ScICl3 in C2/m
functional: r²SCAN+rVV10
net magnetic moment μ: 0.00 μ_B/atom

lanthanum gallium germanide (LaGaGe) in P3m1
functional: the RPA on formation and cohesion (on PBEsol's orbitals)
E_f (RPA): -0.81 eV/atom

zinc hafnium nitride (ZnHfN2) in Pna2_1
functional: r²SCAN
net magnetic moment μ: 0.00 μ_B/atom

UNbO4Cl2 in P-1
functional: r²SCAN+rVV10
calculated smallest valence-to-conduction band separation at the same k-point: 1.18 eV

IrSeBr in P21/m
functional: HSE06
calculated smallest valence-to-conduction band separation at the same k-point: 1.91 eV

tantalum vanadium nitride (TaVN3) in Cmcm
functional: r²SCAN
remark: the magnetic order is undecided
net magnetic moment μ: 0.00 μ_B/atom

MnNi2Be2 in P4/mmm
functional: r²SCAN
D_calc: 6.47 g cm⁻³
cohesive energy per atom: 4.35 eV/atom
density of states at the Fermi level: 0.54 per eV per atom

thallium iridium selenide (TlIrSe3) in Cmcm
functional: r²SCAN+rVV10
atomic volume: 24.2 Å³ per atom

rubidium gold chloride (RbAuCl3) in P2_1/c
functional: r²SCAN+rVV10
formation energy from the elements: -1.26 eV/atom

LiAs4O6Cl in R-3m
functional: r²SCAN+rVV10
D_calc: 3.49 g cm⁻³
cohesive energy per atom: 4.07 eV/atom

cobalt manganese oxide (Co2Mn3O8) in P6_3mc
functional: r²SCAN+U
D_calc: 5.16 g cm⁻³
formation energy with respect to competing phases: 14 meV per atom
experimental value: Co2Mn3O8 (orthorhombic, Pmn21): density 5.13 g/cm³

TaNiPt2 in I4/mmm
functional: r²SCAN
D_calc: 18.06 g cm⁻³
cohesive energy per atom: 6.68 eV/atom
density of states at the Fermi level: 0.39 per eV per atom